| Crystal | Symmetry | Method | m_e* [m_e] |
|---|---|---|---|
| indium arsenate (InAsO4) | No. 141 | HSE06 | 0.26 |
| Cd4S2SeTe | No. 121 | r2SCAN+rVV10 | 0.11 |
| HgMgLiP | No. 216 | SCAN+rVV10 | 0.14 |
| AuLi4Br5 | No. 160 | vdW-DF-cx | 0.44 |
| Sr2ScSbO6 | C2/m | PBEsol | 0.59 |
| Zn4CdMgS6 | No. 156 | r2SCAN | 0.21 |
| PbZn4Se5 | Imm2 | GLLB-SC | 0.74 |
| GaInTeS2 | No. 36 | rVV10 | 0.12 |
| SrCaNI | R3m | BLYP+D3(BJ) | 0.53 |
| Al3BP3Sb | Amm2 | AM05 | 0.34 |
| Sn4SSe2Te | No. 160 | HSE06 | 0.19 |
| HgTeSeS | No. 12 | HLE16 | 0.49 |
| SnHf2S3Se3 | No. 146 | r2SCAN+rVV10 | 0.55 |
| CaAg2SiS3Se | P1 | optPBE-vdW | 0.26 |
| GeBi4STe6 | P-3m1 | r2SCAN+rVV10 | 0.26 |
| ZnPb4S3Se2 | No. 107 | HSE06 | 0.24 |